1. Pb₂Cd₂SnS₅ (space group I4mm), under biaxial strain of +0.5% in the (110) plane: GAM volume 26.6 Å³/atom
2. InGaAl₂BAs₅ (space group Cm): r²SCAN electron effective mass 0.33 m_e
3. Te2SeSO8 (space group Cm), +1% uniaxial strain along [010]: GGA-PBEsol energy relative to the unstrained cell 0.912 meV/atom, uniaxial stress, positive in tension 2.212 GPa
4. Ca₃Au₂AgTl₃ (space group P-62m), (0001) biaxial strain, ε_∥ = +3%, ε_⊥ = 0: GGA-PBEsol calculated band gap 0.00 eV
5. ordered NbCo₂Al₀.₅Ga₀.₅ (space group I-4m2): r²SCAN (remark: doubtful: a missing or small moment may come from starting with too little spin, or none) energy relative to the P4/mmm order with 100% unlike pairs 253.8 meV/atom
6. Ca₂Y₃ScO₈ (space group Cm): MACE-MPA-0 (machine-learned potential) bulk modulus 121 GPa
7. Hg₂ZnSe₃ (space group P-3m1): PET-OMAD-S (machine-learned potential) lowest optical phonon at the zone centre (negative if imaginary) -57.75 cm⁻¹
8. Co3Ge (space group Cmcm), spins alternating (001) planes: GGA-PBEsol volume 10.8 Å³/atom
9. ordered Ga₀.₂Al₀.₈P₀.₈As₀.₂ (space group R3m): HSE formation energy -0.66 eV/atom
10. CaAuIn (space group Pnma), under an applied pressure of 4 GPa: r²SCAN calculated band gap 0.00 eV
11. GaSiO₃ (space group P-31m), under +0.75% shear between [1-100] and [0001]: HLE17 electron effective mass 0.42 m_e
12. CIN (space group Pmmn): r2SCANh calculated band gap 5.24 eV
13. Nb5Ir7 (space group Pmm2), at 4 GPa: SevenNet-l3i5 (machine-learned potential) volume 15.7 Å³/atom
14. InSe, sheet, -0.8% uniaxial strain along a shortest lattice vector: r²SCAN calculated smallest direct gap 2.060 eV
15. Sn₃SeTe₂ (space group P-3m1), +0.5% axial strain in the [0001] direction: AM05 volume 30.2 Å³/atom
16. C₃₈H₅₂N₂Se₂ (space group P-1): MACE-MPA-0+D3(BJ) (machine-learned potential) formation energy -0.19 eV/atom
17. Ba₂SrIrSe₆ (space group Fm-3m): r²SCAN formation energy -1.19 eV/atom
18. Rh₂NiCuAl₄ (space group Amm2), under an applied pressure of 5 GPa: r²SCAN density of states within about 0.2 eV of the Fermi level 0.357 states/eV per atom
19. CrIr₃ (space group Pm-3m): TPSS density of states within about 0.2 eV of the Fermi level 0.707 states/eV per atom, mean Fermi velocity 5.782 10⁵ m/s, spin polarisation near the Fermi level 42.21 %, largest spin moment on one atom 1.826 μB
20. ZnTe (space group R3m): GGA-PBEsol elastic Debye temperature 223.4 K [measured: ZnTe (F-43m): Debye temperature = 223 K]
21. WMo₂Se₆ (space group P-6m2), under biaxial strain of -3% in the (0001) plane: r2SCAN+D3(BJ) hole mass (harmonic mean over directions) 0.710 m_e, energy relative to the unstrained cell 28.85 meV/atom, mean in-plane stress, positive in tension -7.546 GPa
22. β-plumbic oxide (space group P4₂/mnm), (001) biaxial strain, ε_∥ = +3%, ε_⊥ = 0: r²SCAN mean distance to the nearest neighbour 2.200 Å, shortest distance from Pb to its first shell of neighbours 2.200 Å, longest distance from Pb to its first shell of neighbours 2.248 Å
23. V3GaN (space group Cmcm): GGA-PBEsol density of states within about 0.2 eV of the Fermi level 0.833 states/eV per atom
24. AuAl₈ (space group I4/mmm), (100) biaxial strain, ε_∥ = +1.5%, ε_⊥ = 0: r²SCAN density of states within about 0.2 eV of the Fermi level 0.314 states/eV per atom, energy relative to the unstrained cell 5.175 meV/atom, mean in-plane stress, positive in tension 3.316 GPa